Simulation summary

SeS2 (P1, #1), gallium-for-selenium substitution (GaSe) (site 1 of 2), 1 in 12
functional: rVV10
total spin magnetic moment of the cell: 1 Bohr magnetons
largest on-site spin moment: 0.137 Bohr magnetons

MnSi2 (I4/mmm, #139)
functional: DFT-PBEsol
remark: without LO-TO splitting
ω_max(Γ): 502 cm^-1

RbScO2 (I-42d), (110) surface, 8.4 Å film
functional: DFT-PBEsol
E_surf: 1.0 J m⁻²

Ge2Si13C (Cm, #8), neutral silicon monovacancy (VSi) (site 6 of 13), 32-atom cell, from the pure elements
functional: DFT (r2SCAN)
remark: doubtful: it includes the strain energy of another functional's geometry
formation energy E_f: 3.6 eV

SrInN (P4/nmm, #129)
functional: PET-MAD-S 1.6 (machine-learned potential)
elastic tensor component C44: 44.27 GPa
VRH Poisson's ratio: 0.233
isotropic aggregate VP: 4.515 km/s
transverse acoustic velocity vT in polycrystalline form: 2.663 km/s
Debye temperature derived from elastic moduli: 319.0 K

WRh4Pt4 (I4/mmm, #139), (001) surface, 7.8 Å film
functional: optPBE-vdW
work function φ: 5.3 eV

ordered CaZn0.5Cd0.5As0.25P0.75 (Pm, #6)
functional: DFT-PBEsol
volume per atom: 22 Å³ per atom

ScPd2Ni (P4/mmm, #123)
functional: DFT (r2SCAN)
density of states within about 0.4 eV of the Fermi energy: 0.672 states/eV per atom
spin polarisation near the Fermi level: -43.37 %
largest on-site spin moment: 0.411 Bohr magnetons

Hf2ZrTaS8 (P2/m, #10), neutral sulfur monovacancy (VS) (site 3 of 4), 24-atom cell, from the pure elements
functional: rVV10
formation energy E_f: 4.2 eV

PtCu3 (I4/mmm, #139), (100) surface, 5.6 Å film
functional: rev-vdW-DF2
calculated electronic band gap: 0.0 eV
experimental value: bulk PtCu3 (disordered fcc (A1), Fm-3m): band gap 0 eV (metallic, no gap)

Ni5SiAs (P4/mmm, #123), germanium-for-arsenic substitution (GeAs), 1 in 4
functional: hybrid DFT (HSE06)
remark: doubtful: it includes the strain energy of another functional's geometry
substitutional energy: 0.1 eV

Sr2OTe (P4/nmm, #129), phosphorus-for-tellurium substitution (PTe), 1 in 8
functional: r²SCAN+rVV10
remark: doubtful: differences from other cells or methods may come from unequal k-meshes, smearings or other settings
largest on-site spin moment: 0.668 Bohr magnetons

RbBC4N4 (I4_1/a, #88), neutral carbon-on-boron antisite (CB), 40-atom cell, from the pure elements
functional: vdW-DF-cx
remark: doubtful: it includes the strain energy of another functional's geometry
formation energy E_f: 5.0 eV

Nb5Mo4Al (P4/mmm), (110) surface, 9.1 Å film
functional: r²SCAN+SOC
work function φ: 4.6 eV

In3Ga2AlSb6 (Pm, #6), arsenic-for-antimony substitution (AsSb) (next to 1 Ga and 3 In), 1 in 12
functional: optB86b-vdW
remark: doubtful: it includes the strain energy of another functional's geometry
substitutional energy: -0.2 eV

LaRhGe (C2/m, #12), (001) surface, 20.7 Å film
functional: optPBE-vdW
calculated electronic band gap: 0.0 eV